Relaxed structures from a DFT study of Ru(acac)2(CO)2 adsorbed on Ru(0001) precovered with 5.7 NH per nm²

They can include metastable forms and reference structures, such as a clean host or a free molecule. Learned potentials proposed many of the starting structures, and made any amorphous part.

A slab (C12H23N9O6Ru101), relaxed in rev-vdW-DF2 with the first 50 atoms held:
151
Lattice="13.5531 0 0 -6.7765 11.7373 0 0 0 27.5" pbc="T T F"
Ru 0 1.565 6
Ru 2.711 1.565 6
Ru 5.421 1.565 6
Ru 8.132 1.565 6
Ru 10.842 1.565 6
Ru -1.355 3.912 6
Ru 1.355 3.912 6
Ru 4.066 3.912 6
Ru 6.777 3.912 6
Ru 9.487 3.912 6
Ru -2.711 6.26 6
Ru 0 6.26 6
Ru 2.711 6.26 6
Ru 5.421 6.26 6
Ru 8.132 6.26 6
Ru -4.066 8.607 6
Ru -1.355 8.607 6
Ru 1.355 8.607 6
Ru 4.066 8.607 6
Ru 6.776 8.607 6
Ru -5.421 10.955 6
Ru -2.711 10.955 6
Ru 0 10.955 6
Ru 2.711 10.955 6
Ru 5.421 10.955 6
Ru 1.355 0.782 8.138
Ru 4.066 0.782 8.138
Ru 6.777 0.782 8.138
Ru 9.487 0.782 8.138
Ru 12.198 0.782 8.138
Ru 0 3.13 8.138
Ru 2.711 3.13 8.138
Ru 5.421 3.13 8.138
Ru 8.132 3.13 8.138
Ru 10.843 3.13 8.138
Ru -1.355 5.477 8.138
Ru 1.355 5.477 8.138
Ru 4.066 5.477 8.138
Ru 6.777 5.477 8.138
Ru 9.487 5.477 8.138
Ru -2.711 7.825 8.138
Ru 0 7.825 8.138
Ru 2.711 7.825 8.138
Ru 5.421 7.825 8.138
Ru 8.132 7.825 8.138
Ru -4.066 10.172 8.138
Ru -1.355 10.172 8.138
Ru 1.355 10.172 8.138
Ru 4.066 10.172 8.138
Ru 6.777 10.172 8.138
Ru 2.701 1.539 10.232
Ru -2.714 6.235 10.237
Ru -0.015 6.267 10.23
Ru 5.434 6.262 10.241
Ru 1.343 8.619 10.248
Ru -5.452 10.964 10.232
Ru 0.017 10.975 10.221
Ru 0.018 1.555 10.303
Ru 5.423 1.552 10.251
Ru 8.128 1.564 10.286
Ru 10.844 1.572 10.266
Ru -1.339 3.931 10.287
Ru 1.351 3.902 10.292
Ru 4.066 3.911 10.292
Ru 6.798 3.924 10.293
Ru 9.488 3.925 10.279
Ru 2.715 6.249 10.284
Ru 8.135 6.235 10.26
Ru -4.058 8.611 10.285
Ru -1.341 8.615 10.293
Ru 4.078 8.599 10.267
Ru 6.769 8.619 10.272
Ru 2.705 10.944 10.274
Ru -2.707 10.952 10.288
Ru 5.416 10.953 10.275
Ru 4.052 0.838 12.346
Ru 9.489 0.758 12.322
Ru 5.471 3.079 12.345
Ru 2.695 7.927 12.313
Ru 4.079 10.114 12.332
Ru 6.734 0.768 12.36
Ru 12.16 0.783 12.416
Ru -0.058 3.093 12.357
Ru 10.856 3.153 12.358
Ru 4 5.441 12.448
Ru -1.328 5.486 12.442
Ru 6.767 5.479 12.439
Ru 0.065 7.799 12.359
Ru 8.103 7.834 12.367
Ru 5.399 7.893 12.399
Ru 1.372 10.111 12.386
Ru 6.754 10.131 12.382
Ru 1.363 0.79 12.485
Ru 8.151 3.061 12.529
Ru 2.714 3.168 12.473
Ru 1.408 5.451 12.47
Ru 9.469 5.476 12.45
Ru -2.701 7.904 12.472
Ru -4.015 10.117 12.464
Ru -1.39 10.156 12.486
N 5.352 6.303 13.626
N 0.059 10.977 13.639
N 2.778 1.587 13.703
N -2.704 6.251 13.652
N 0.066 6.298 13.676
N 8.108 6.305 13.659
N -5.472 10.88 13.66
N 2.713 4.682 13.789
N -2.705 9.397 13.809
C 7.182 2.892 14.178
O 9.59 0.638 14.432
O 10.734 3.197 14.458
C 10.865 0.197 14.558
C 11.976 1.086 14.61
C 11.913 2.526 14.555
O 6.034 3.031 14.596
H 2.827 1.582 14.729
H -2.725 6.239 14.68
H 0.054 6.342 14.702
H 5.375 6.302 14.653
H 8.099 6.321 14.685
H -5.423 10.858 14.686
H 0.111 11.071 14.66
H 2.732 4.682 14.815
H -2.72 9.389 14.835
H 3.544 9.834 14.781
H 12.892 0.679 15.046
H 0.431 2.875 15.134
H -0.599 4.34 15.096
C 4.195 10.597 15.247
Ru 8.932 2.471 15.295
C -0.577 3.271 15.333
H 5.226 10.222 15.266
C 8.523 4.061 16.084
O 7.471 1.326 16.201
H 3.825 10.734 16.282
H -0.809 3.139 16.408
O 8.312 5.094 16.59
O 10.268 1.948 16.826
H -0.323 10.623 17.062
C 7.616 0.669 17.289
H 5.497 0.349 17.375
C -0.357 11.557 17.647
C 9.979 1.259 17.864
C 8.746 0.646 18.125
H 11.962 0.603 18.335
H -0.371 11.291 18.711
C 11.117 1.098 18.841
H 8.666 0.064 19.042
H 11.468 2.09 19.161
H 10.832 0.511 19.721
